Calculated properties

We ran r2SCAN on Ra₂PmSbO₆ in Fm3̄m and found that its electron DOS mass mde is 0.34 m₀, its effective density of states for electrons at T = 300 K is 5.1e+18 cm⁻³, its splitting between the lowest and second-lowest conduction bands is 1.12 eV, its hole effective mass is 2.7 m₀, its hole DOS effective mass is 11 m₀ and its effective density of states in the valence band at 300 K is 8.9e+20 cm⁻³.
We ran r2SCAN on CsRb₂NpF₆ in C2/m and found that its atomic volume is 24.0 Å³/atom.
When Sc2Ir3Si4 in Cmce is calculated with r2SCAN, the volume-normalised absorption cross-section of a small spherical particle in water over 400–700 nm is 16 μm²/μm³ and the volume-normalised absorption cross-section of a small spherical particle in water over 700–1350 nm is 5.4 μm²/μm³.
When HfPt₉Ga₂ in P4/mmm is calculated with r2SCAN, the atomic volume is 15.3 Å³/atom.
When KTlMg₂F₆ in P4/mmm is calculated with r2SCAN, the dNN(Mg–F) is 1.99 Å, the dNN(K–F) is 2.80 Å and the dNN(Tl–F) is 2.85 Å.
We ran r2SCAN on InRh₄Se₈ in F4̄3m and found that its dNN(Rh–Se) is 2.46 Å and its dNN(In–Se) is 2.59 Å.
We ran r2SCAN on Au₃Ga in Imm2 and found that its EFG Vzz (Ga) is -3.35 ×10²¹ V/m², its ηQ(Ga) is 0.42, its Ga quadrupolar coupling constant CQ (absolute value) is 13.8 MHz and its max. NQR freq. (Ga) is 7.12 MHz.
We ran r2SCAN on AgBi₂F₈ in C2/m and found that its average Bader volume of Ag is 15.5 Å³, its average Bader volume of Bi is 16.6 Å³ and its average Bader volume of F is 13.1 Å³.
When PdCrSnO₆ in P4₂nm is calculated with r2SCAN, the energy offset ΔE to the next same-spin valence band is 0.00 eV.
We ran r2SCAN on Ti₂FePt in P4/mmm and found that its shear modulus is 57.2 GPa, its E-modulus is 154 GPa, its Poisson ratio is 0.35, its crystal density is 9.84 g/cc, its bulk modulus (K) is 167 GPa and its universal anisotropy index A^U is 0.26.
We ran r2SCAN+rVV10 on K₃NpPu₃S₈ in R3̄m and found that its dNN(Np–S) is 2.71 Å, its dNN(Pu–S) is 2.80 Å and its dNN(K–S) is 3.20 Å.
When Sc₃RhIr₂Sn₃ in P6̄2m is calculated with r2SCAN, the spectral reflectance R(λ) at 450 nm is 48 %, the spectral reflectance R(λ) at 550 nm is 47 %, the spectral reflectance R(λ) at 633 nm is 46 % and the spectral reflectance R(λ) at 650 nm is 45 %.